First-principles data

[r2SCAN ΔSCF] amorphous In-Ga-Zn oxide (In:Ga:Zn = 3:2:1), Ga atom (neighbours O at 1.86, 1.87 and 1.88 Å; H at 1.57 Å; nearest metal Zn at 3.15 Å; 1.57 Å from the defect) at an O vacancy with one H 3.5 Å away (charge -1; as H on metal; the missing O was bonded to 1 Ga and 3 Zn; the metals nearest to the vacant site are Zn at 1.5 Å, Ga at 1.7 Å, Zn at 2.0 Å, In at 3.3 Å and Ga at 3.5 Å) (remark: not checked against measurements; a learned potential made the glass; metals trap two of the electrons, and in HSE06 such forms are almost never as stable as charge +1; without the cell's charged background, about 0.2 eV higher per unit of positive charge): core-electron binding energy shift ΔCEBE of Ga 2p from the Ga mean in the defect-free film = -0.24 eV